DFT results

Formula  Case  Theory  Remark  Result
the reaction CHCHCHCHCC* → CHCCHCHCC* + H* on Mo(110)  -  rev-vdW-DF2  not checked against measurements  reaction energy (each species adsorbed separately) -0.89 eV
isolated neutral P–Ga diatomic system  lowest electronic state found, head-on collision, by centre-of-mass energy  scalar-relativistic CCSD(T)  not checked against measurements  distance of closest approach (at 1 eV) 1.705 Å; distance of closest approach (at 3 eV) 1.602 Å; distance of closest approach (at 10 eV) 1.416 Å; distance of closest approach (at 30 eV) 1.184 Å; distance of closest approach (at 100 eV) 0.908 Å; distance of closest approach (at 300 eV) 0.694 Å